We ran DFT-PBEsol on ScHf₂Ru₉ (R-3m) and found that its formation energy is -0.13 eV per atom.